Computed values

With r2SCAN meta-GGA, we obtain for monoclinic Sc₆P₅S (space group #12) (remark: metallic, and in good metals electrons carry most of the heat) a bulk-to-shear modulus ratio of 1.40, a longitudinal acoustic velocity of 7.71 km s⁻¹, a speed of sound (transverse waves) of 4.66 km s⁻¹, a mean acoustic wave velocity of 5.16 km s⁻¹, a T_Debye of 579 K and a κ_min of 1.3 W/(m·K).
With r2SCAN meta-GGA, we obtain for ScZrB4 (space group P6/mmm) (remark: metallic, and in good metals electrons carry most of the heat) a bulk-to-shear modulus ratio of 0.98, a longitudinal acoustic velocity of 10.3 km s⁻¹, a speed of sound (transverse waves) of 6.75 km s⁻¹, a mean acoustic wave velocity of 7.40 km s⁻¹, a T_Debye of 1016 K and a κ_min of 2.8 W/(m·K).
With r2SCAN meta-GGA, we obtain for HfNi2B4 (space group Immm) (remark: metallic, and in good metals electrons carry most of the heat) a bulk-to-shear modulus ratio of 1.68, a longitudinal acoustic velocity of 7.05 km s⁻¹, a speed of sound (transverse waves) of 4.06 km s⁻¹, a mean acoustic wave velocity of 4.51 km s⁻¹, a T_Debye of 647 K and a κ_min of 2.0 W/(m·K).
Calculations on orthorhombic Al₂BaTe₂Se₂ (space group #66) with r2SCAN+rVV10 yield a bulk-to-shear modulus ratio of 1.86, a longitudinal acoustic velocity of 3.29 km s⁻¹, a speed of sound (transverse waves) of 1.84 km s⁻¹, a mean acoustic wave velocity of 2.05 km s⁻¹, a T_Debye of 192 K and a κ_min of 0.38 W/(m·K).
With r2SCAN meta-GGA, we obtain for Ca8InGa2 (space group C2/m) (remark: metallic, and in good metals electrons carry most of the heat) a bulk-to-shear modulus ratio of 1.50, a longitudinal acoustic velocity of 4.34 km s⁻¹, a speed of sound (transverse waves) of 2.57 km s⁻¹, a mean acoustic wave velocity of 2.85 km s⁻¹, a T_Debye of 268 K and a κ_min of 0.53 W/(m·K).
With r2SCAN meta-GGA, we obtain for orthorhombic AlGa₂Pt₂NiZr₃ (space group #38) (remark: metallic, and in good metals electrons carry most of the heat) a bulk-to-shear modulus ratio of 2.07, a longitudinal acoustic velocity of 5.26 km s⁻¹, a speed of sound (transverse waves) of 2.85 km s⁻¹, a mean acoustic wave velocity of 3.18 km s⁻¹, a T_Debye of 369 K and a κ_min of 0.92 W/(m·K).
Calculations on tetragonal Pd₂La₂Sr (space group #127) with r2SCAN meta-GGA (remark: metallic, and in good metals electrons carry most of the heat) yield a bulk-to-shear modulus ratio of 6.76, a longitudinal acoustic velocity of 2.97 km s⁻¹, a speed of sound (transverse waves) of 1.04 km s⁻¹, a mean acoustic wave velocity of 1.19 km s⁻¹, a T_Debye of 116 K and a κ_min of 0.30 W/(m·K).
With r2SCAN meta-GGA, we obtain for La2NiAl6Si4 (space group R-3m) (remark: metallic, and in good metals electrons carry most of the heat) a bulk-to-shear modulus ratio of 1.64, a longitudinal acoustic velocity of 6.35 km s⁻¹, a speed of sound (transverse waves) of 3.69 km s⁻¹, a mean acoustic wave velocity of 4.09 km s⁻¹, a T_Debye of 448 K and a κ_min of 1.0 W/(m·K).